1. CoNi3 (space group P-6m2), +0.5% isotropic strain within the (0001) plane: CHGNet 0.3.0 (machine-learned potential) V/N 11 Å3/atom
2. C12O12Ru4S4 (space group I-43m), 3 GPa: HSE06 hybrid DFT calculated bandgap energy 3.5 eV
3. TiNi2Al5 (space group P2/m): MACE-MPA-0 (machine-learned potential) E_form -0.3 eV per atom
4. MgNb3Ir2NiIn2 (space group Amm2): SevenNet-0 (machine-learned potential) V/N 17 Å3/atom
5. CoPdNi4 (space group C2/m), +1.5% uniaxial strain along [100]: DFT (PBEsol) total magnetic moment per atom 0.8 Bohr magnetons per atom
6. Mn3VRh4 (space group Im-3m): DFT (PBEsol) E_form -0.1 eV per atom
7. MgGa2S2Se2 (space group P1): r2SCAN meta-GGA K0 41 GPa
8. Y2P (space group P4/nmm): r2SCAN meta-GGA mean density of states in a window of roughly ±0.2 eV centred on EF 0.649 states/eV per atom, G_Hill 54.47 GPa, E_Hill 132.6 GPa, elastic stiffness constant C11 135.8 GPa, elastic stiffness constant C12 46.11 GPa, elastic stiffness constant C13 38.12 GPa
9. HfCrIr6 (space group P4/mmm): SevenNet-l3i5 (machine-learned potential) (remark: without LO-TO splitting) highest Γ-point phonon frequency 230 cm^-1
10. Co3Pt3Cu (space group Cm): HSEsol (remark: doubtful: the run may have ended in a false, metastable or unconverged electronic or spin state) total magnetic moment per atom 1.0 Bohr magnetons per atom
11. Y2BiO2 (space group I4/mmm), uniaxial strain ∥ [100]: +2.4%: DFT-LDA V/N 19 Å3/atom
12. MgGa6Al (space group P4/mmm), 10 GPa: OFR2 mean density of states in a window of roughly ±0.2 eV centred on EF 0.343 states/eV per atom